Simulation summary

ScHf$_3$N$_5$ in P6$_3$/mmc by r2SCAN meta-GGA -> ρ$_{calc}$ 8.91 g cm⁻³, energy above the lowest-energy combination of other phases 109 meV per atom, cohesive energy of the solid 7.07 eV per atom
Cr$_2$V$_3$N$_3$ in I4/mmm, no spin by r2SCAN meta-GGA -> ρ$_{calc}$ 6.61 g cm⁻³, cohesive energy of the solid 5.27 eV per atom, density of states at the Fermi energy 0.71 per eV per atom
Ag$_3$Ni$_2$O$_6$ in C2/m by r2SCAN meta-GGA -> atomic volume 11.6 Å3/atom
monoclinic TiFeLa2SiN3 in P2_1/m by r2SCAN meta-GGA -> atomic volume 15.8 Å3/atom
germanium disulfide in I-4 by r2SCAN+rVV10 -> B$_0$ 12 GPa [experimental value: GeS2 (amorphous): bulk modulus 13.5 GPa]
ZnMo2O7 in P1 by AFQMC on cohesion (with the RPA's size correction) -> AFQMC atomization energy per atom 5.20 eV per atom, fraction of the cohesive energy due to electron correlation 59 %
TiTeF$_8$ in P2$_1$/c by r2SCAN+rVV10 -> E$_{form}$ -2.94 eV per atom
Cu2Pd3Se4 in P21/c by r2SCAN meta-GGA -> magnetization M 0.00 μ_B/atom
Mn$_6$AlSi in P4/mmm by the RPA on formation and cohesion (on r2SCAN's orbitals) (remark: from α-Mn) -> compound formation energy from RPA total energies -0.23 eV per atom
Co$_4$Pd(01-12) surface in R-3m by r2SCAN+rVV10 -> work function φ 4.83 eV
ThCo$_3$ in R-3m by r2SCAN meta-GGA -> atomic volume 15.2 Å3/atom
Sr$_5$La$_2$Sc$_2$Ti$_4$V$_2$Sb$_2$O$_{17}$ in I4/mmm by r2SCAN meta-GGA -> magnetization M 0.02 μ_B/atom
BiCuNi$_2$O$_6$ in P2$_1$/c by r2SCAN+U+rVV10 -> computed band gap 0.06 eV
Ca5La2O6 in R-3m by r2SCAN0 -> E$_{form}$ -2.87 eV per atom
alumina in Amm2 by r2SCAN meta-GGA -> E$_{form}$ -3.23 eV per atom [experimental value: Al2O3 (α, R-3c): formation enthalpy -1675.7 kJ/mol, or -3.4735 eV/atom]
MgZnBeS$_3$ in Pca2$_1$ by r2SCAN+rVV10 -> atomic volume 18.4 Å3/atom